Simulation summary

| Compound | Symmetry | System | Method | Result | lab value |
|---|---|---|---|---|---|
| CdZnTe2 | R3m, no. 160 | cadmium-site gallium, 1-in-7 replacement | DFT-PBE | lattice constant a 4.503 Å; lattice constant c 22.38 Å; mean distance from the doped site to its 4 nearest neighbours 2.755 Å; change in volume per atom -0.107 % | - |
| Zr3Ga2 | P4/mbm | Cd substituting for Ga, 1 in 12 | DFT-PBEsol | lattice constant a 7.328 Å; lattice constant c 3.647 Å; mean distance from the doped site to its 9 nearest neighbours 2.904 Å; change in volume per atom 1.063 % | - |
| Pb4SnS5 | I4/mmm, no. 139 | lead-site bismuth (site 2 of 2), 25% Bi-doped | DFT-PBEsol | lattice constant a 4.164 Å; lattice constant c 29.13 Å; mean distance from the doped site to its 6 nearest neighbours 2.914 Å; change in volume per atom -0.089 % | - |
| zirconium mononitride (ZrN) | Immm, no. 71 | - | DFT-PBEsol | lattice constant a 3.220 Å; lattice constant b 3.222 Å; lattice constant c 4.553 Å; density 7.400 g/cm³; mean distance to the nearest neighbour 2.277 Å; mean distance from Zr to its 6 nearest neighbours 2.277 Å | ZrN (cubic, Fm-3m): density 7.32 g/cm³ (293 K) |
| YAuO2 | P63/mmc | F substituting for O, under -1.5% of biaxial strain in the (0001) plane, 1 in 16 | DFT-PBE | lattice constant a 3.528 Å; lattice constant c 12.37 Å; mean distance from the doped site to its 4 nearest neighbours 2.330 Å; change in volume per atom 1.052 % | - |
| InAl2P3 | Imm2 | - | DFT-PBEsol | lattice constant a 3.958 Å; lattice constant b 11.87 Å; lattice constant c 5.603 Å; density 3.302 g/cm³; mean distance to the nearest neighbour 2.390 Å; mean distance from In to its 4 nearest neighbours 2.533 Å | - |
| YInAlN3 | P3m1 | Si substituting for N (next to 3 Al and 3 Y), 1 in 12 | DFT-PBE | lattice constant a 3.415 Å; lattice constant c 7.945 Å; mean distance from the doped site to its 6 nearest neighbours 2.634 Å; change in volume per atom 10.63 % | - |
| Ta3GeSi5 | C2, no. 5 | - | DFT-PBEsol | lattice constant a 4.791 Å; lattice constant b 8.311 Å; lattice constant c 6.585 Å; density 9.575 g/cm³; mean distance to the nearest neighbour 2.565 Å; β of the conventional cell 90.09 ° | - |
| BaSrHf2O6 | I-42m, no. 121 | - | DFT-PBEsol | lattice constant a 5.790 Å; lattice constant c 8.296 Å; density 8.095 g/cm³; mean distance to the nearest neighbour 2.199 Å; shortest distance between two atoms 2.073 Å | - |
| SiC | P3m1 | N substituting for C (site 1 of 5), 1 in 20 | DFT-r2SCAN | lattice constant a 3.074 Å; lattice constant c 12.55 Å; mean distance from the doped site to its 4 nearest neighbours 1.920 Å; change in volume per atom -0.537 % | - |
| TiSi2O6 | C222, no. 21 | - | DFT (LDA) | lattice constant a 5.111 Å; lattice constant b 9.349 Å; lattice constant c 5.784 Å | - |
| Se | P3121 | I substituting for Se, 1 in 27 | PBE+D3(BJ) | lattice constant a 4.064 Å; lattice constant c 5.239 Å; mean distance from the doped site to its 2 nearest neighbours 2.818 Å; change in volume per atom 1.776 % | - |